Calculated properties

Ag3 Cr1 S4 (I-42m), antimony at the sulfur position (Sb<sub>S</sub>), 1 out of 16 by vdW-DF-C09 (remark: doubtful: it includes the strain energy of another functional's geometry) -> substitutional energy 1.97 eV
As2 Ba1 Mg1 Sr1(100) (Cmc2<sub>1</sub>), film 9.0 angstroms in thickness by GGA-PBEsol -> specific surface energy 0.87 J/m²
Mg2 Pt1(101) (I4/mcm), film 10.5 angstroms in thickness by HSE06 (remark: doubtful) -> density of electronic states g(E) within roughly 0.2 eV on either side of the Fermi level 0.328 states/eV per atom
Ba3 La2 O6 Sr1 (C2) by HSE06 (remark: doubtful: it includes the strain energy of another functional's geometry) -> ΔE<sub>f</sub> -2.72 eV per atom
MgPSe3, Te substituting for Se in a sheet, 1 in 24 by GGA-PBEsol -> calculated largest energy gap near the Fermi level 1.879 eV, calculated E<sub>LUMO</sub> − E<sub>HOMO</sub> 1.879 eV
Hf1 N5 V2 Zr2 (R-3m), neutral vacant nitrogen site (Va<sub>N</sub>) (next to 3 V and 3 Zr), pure-element reservoirs, 40-atom supercell by PET-OMat-S (machine-learned potential) -> formation energy 2.63 eV
Ga1 Pt2 Y1, (10-10)-oriented film, film thickness ~11 Å, plane indexed on the ordered lattice by WC -> density of electronic states g(E) within roughly 0.2 eV on either side of the Fermi level 0.477 states/eV per atom
Cu4 S3 Se1 Sn2 Te4 Zn2 (Cm) by r²SCAN -> unit-cell edge length a 11.60 Å, unit-cell parameter b 8.284 Å, c-axis length 8.145 Å, ρ<sub>calc</sub> 5.549 g/cm3, average nearest-neighbor distance ⟨d<sub>NN</sub>⟩ 2.416 Å, β angle of the conventional unit cell 90.03 deg